DFT results

formula, symmetry, case, measured, method, remark, result
tetragonal GeSi4C4Sn, I-4, "gallium substituting for germanium (GaGe), 1-in-4 replacement", -, r2SCAN, -, net spin magnetisation per cell 1 Bohr magnetons; maximum site-projected spin moment 0.112 Bohr magnetons
tetragonal Sc6ZrSe8, I4/mmm, -, -, optPBE-vdW, -, DOS near EF (about ±0.4 eV) 0.618 states/eV per atom
trigonal SnSi3O8, P3m1, -, -, HSE06, -, directional harmonic mean hole mass ⟨1/mh*⟩⁻¹ 2.131 m_0
Ti3CrN4, Pmmm, "neutral Ti vacancy (site 1 of 2), 32-atom cell, from the pure elements", -, PET-OMat-S (machine-learned potential), -, formation energy E_f 3.31 eV
tetragonal Sr2Cu3InSn4, P-4m2, "lithium substituting for copper (LiCu) (5-fold site), 1-in-12 replacement", -, HSE06, -, DOS near EF (about ±0.4 eV) 0.274 states/eV per atom
monoclinic SnPtS2Se2, Cm, "sheet, 1 monolayer", -, r²SCAN+D3(BJ), -, cleaving energy 0.34 J m⁻²
(11-20)-oriented rhombohedral MnFe surface, R-3m, 6.1 Å thin film, -, MEAM (force field), -, E_surf 1.90 J m⁻²
tetragonal CZTS (Cu2ZnSnS4), I-42m, "sodium substituting for copper (NaCu), 1-in-8 replacement", -, PBEsol, -, computed E_LUMO − E_HOMO 0.059 eV; computed maximum gap around the Fermi energy 0.250 eV
YZr2Ga, Cmcm, "(110) surface, 8.3 Å film", -, LDA, -, workfunction 3.42 eV
hexagonal platinum (Pt), P63/mmc, -, "Pt (fcc, Fm-3m): density = 21.4 g/cm³ (293 K)", r2SCAN, -, a 2.756 angstrom; c-axis length 9.333 angstrom; crystallographic density Dx 21.11 g/cm3; average nearest-neighbor distance 2.756 angstrom; shortest interatomic distance 2.756 angstrom
(10-10)-oriented hexagonal Hf5MoN6 surface, P-62m, 9.2 Å thin film, -, PBEsol, -, E_surf 2.76 J m⁻²
A15 triniobium aluminide, -, -, -, AM05, -, DOS near EF (about ±0.4 eV) 1.283 states/eV per atom
hexagonal NaBa3P, P63/mmc, -, -, WC, -, computed energy gap 0.00 eV
Sc2HfS4, Cmmm, "neutral Sc vacancy, 28-atom cell, from the pure elements", -, r2SCAN, -, formation energy E_f 2.23 eV
rhombohedral CaSb, R3m, -, -, PET-OMAD-S (machine-learned potential), -, E_f -0.85 eV per atom
tetragonal Hf4CuGa, P4/mcc, -, -, PET-OMat-S (machine-learned potential), -, bulk modulus 111 GPa
(100)-oriented tetragonal YPt3As surface, I4mm, 8.0 Å thin film, -, r2SCAN, -, E_surf 1.43 J m⁻²
Ta2GaC MAX phase, P63/mmc, "Sn substituting for Ta, 1 in 16", -, MS-PBEl, doubtful: it includes the strain energy of another functional's geometry, substitution energy 4.16 eV
monoclinic HfSn2S2Te2Se2, Cm, -, -, rev-vdW-DF2, -, volume 27.1 Å³/atom
orthorhombic Ti2NbRuAl4, Pmmm, "neutral hydrogen in an interstitial position (H_i), 32-atom simulation cell, with respect to the elemental phases", -, r2SCAN, -, formation energy E_f 0.16 eV
Au8Al, C2/m, -, -, v2-sregTM, -, DOS near EF (about ±0.4 eV) 0.303 states/eV per atom
triclinic IrAu5, P-1, -, -, r2SCAN, -, DOS near EF (about ±0.4 eV) 0.447 states/eV per atom; degree of spin polarisation around EF -10.33 %
Ni2Cu3Al3, P-62m, "(10-10) surface, 11.2 Å film", -, HSEsol, -, DOS near EF (about ±0.2 eV) 0.320 states/eV per atom
(110)-oriented monoclinic TaNbGe4 surface, C2/m, 9.4 Å thin film, -, PBEsol+SOC, -, computed energy gap 0.00 eV